Calculated properties

At the r2SCAN ΔSCF on r2SCAN+rVV10 geometries level, a surface F atom (bonded to Mo of the adsorbate; 0.9 Å above the adsorbate-free surface's top heavy atom) beside reacted MoO2Cl2 (turned into Cl2FMoO2 (with F from the slab, on F and Sn)) on SnO<sub>2</sub>(110) (rutile, fluorinated, 4.7 terminal F nm⁻² + 4.7 bridging F nm⁻²) (coverage = 0.78/nm2) (remark: its lab check passed, but had no case like this; other products may be lower) shows a F 1s BE (vs. E<sub>vac</sub> of the adsorbate-free surface, one-point calibration to experiment) of 690.72 eV.
At the LAK on r2SCAN+rVV10 geometries level, V-doped 2H-MoTe<sub>2</sub> (P63/mmc) with 3.12% of Mo sites substituted (4.1×10²⁰ cm⁻³) (neutral dopants periodically arranged in the layered bulk, cell fixed to the undoped r2SCAN+rVV10 one, spin-orbit interaction omitted) (remark: not checked against measurements) shows an energy shift on doping of the lowest component of the split valence band maximum in the minority-spin channel of -0.251 eV, a spectral weight of the lowest sublevel of the split VB edge for minority spin of 8 %, a shift of the second-lowest minority-spin VBM-derived level upon doping of 0.065 eV and a spectral weight of the second-lowest-energy component of the split valence band maximum in the minority-spin channel of 90 %.
According to r2SCAN, a Zn atom (bonded to 4 O at 1.89 to 1.96 Å) in a-InGaZnO (In:Ga:Zn = 10:1:1) (quenched structure 6, no defects) (remark: such values missed their lab check; a learned potential made the glass; the sign means little, as η is near 1) has a ⁶⁷Zn quadrupolar coupling constant C_Q of 20.0 MHz and a quadrupolar asymmetry parameter η<sub>Q</sub> of 0.95.
According to r2SCAN, CdTe [F-43m] (under (110)[001] shear, all other stress components relaxed) (remark: this method missed its lab check) has a ratio of ideal shear strength to shear modulus of 0.250.
According to RPBE, N at the coincidence interface of Mo(001) with TiN(001) (one solute atom per 0.79 nm², matched at 8:9 surface cells, rotated by 45°, TiN strained by -0.7% and -0.7%) (remark: the same calculation in r2SCAN missed its lab check; an idealized interface, with no sites tried inside the TiN) has a Δ(2γ_int) per solute atom in the Rice-Wang model, solute on the Mo fracture surface (negative = embrittling) of -1.23 eV.
At the r2SCAN level, BP [F-43m] (in tension along [110], other stresses relaxed) (remark: on a k-mesh that may miss the band edges) shows a computed bandgap under a tensile strain of 12.5% of 0.00 eV, a computed bandgap under a tensile strain of 15% of 0.00 eV, a computed bandgap under a tensile strain of 17.5% of 0.00 eV and a computed bandgap under a tensile strain of 20% of 0.00 eV.
At the r2SCAN + one-dimensional multiphonon theory with HSE06 coupling level, iridium on the gallium site in beta-Ga<sub>2</sub>O<sub>3</sub> [C2/m] (Ga site type: 6 × O at mean 2.00 Å, spin polarization 1 μB at q = +1 and 0 μB at q = 0) (remark: the host also self-traps holes; such values missed their lab check badly, and real capture can be far faster) shows a direct multiphonon-emission cross section for valence-band hole capture at 300 K, q = 0 of 2.3e-18 cm².
At the LAK on r2SCAN geometries level, a Zn atom (bonded to 5 O; 3.70 Å from the defect) at interstitial H (charge -1; as a hydroxyl; nearest metals Ga at 2.5 Å, Ga at 2.6 Å, In at 2.8 Å, Ga at 2.8 Å and Ga at 3.6 Å) in amorphous In-Ga-Zn oxide (In:Ga:Zn = 1:4:1) (remark: such values missed their lab check; a learned potential made the glass; metals trap two of the electrons, and in HSE06 such forms are almost never as stable as charge +1) shows a ⁶⁷Zn quadrupolar coupling constant C_Q of -17.6 MHz.
At the PBEsol on HSE06 geometries level, the complex formed by scandium on the hafnium site and interstitial hydrogen in m-HfO<sub>2</sub> (charge +1, spin 1/2, about C1 symmetry, nucleus: Sc with 7 O at 2.10 to 2.27 Å and 1 H at 2.27 Å, part of the defect, 2.27 Å from the atom with the most spin) shows a spin-up minus spin-down electron count in the atom's Voronoi cell of -0.008 electrons.
According to r2SCAN on HSE06 geometries, the complex formed by indium on the gallium site and manganese on the gallium site in wurtzite GaN [P6<sub>3</sub>mc] (charge +2, spin 1, about C1 symmetry, nucleus: Ga with 4 N at 1.92 to 2.05 Å, 3.19 Å from the atom with the most spin) has a ⁶⁹Ga nuclear quadrupole coupling eQV_zz/h of 31.1 MHz and a spin-up minus spin-down electron count in the atom's Voronoi cell of 0.009 electrons.
At the harmonic transition-state theory on RPBE//rev-vdW-DF2 level, bond scission in Ta(CO)<sub>3</sub>* to give Ta(CO)<sub>2</sub>* and CO* on the N-terminated ε-TaN(10-11) slab shows a log10 of the rate constant of the forward reaction in s⁻¹ at 200 °C of 7.7, a log10 of the rate constant of the forward reaction in s⁻¹ at 300 °C of 8.5, a log10 of the rate constant of the forward reaction in s⁻¹ at 400 °C of 9.1 and a log10 of the reverse reaction rate per site in s⁻¹ at unit coverages and 300 °C of 12.6.
According to r2SCAN on HSE06 geometries, the complex formed by gold at a substitutional site and interstitial manganese in diamond cubic Si [Fd-3m] (charge 0, spin 2, about Cs symmetry, nucleus: Si with 3 Si at 2.33 to 2.38 Å, 1 Au at 2.44 Å and 1 Mn at 2.77 Å, 2.77 Å from the atom with the most spin) (remark: sensitive to the k-mesh; the isotropic part lacks core polarization) has an isotropic hyperfine constant a(²⁹Si) of -11.9 MHz and a silicon-29 dipolar hyperfine coupling constant (A∥ − A<sub>iso</sub>)/2 of -2.51 MHz.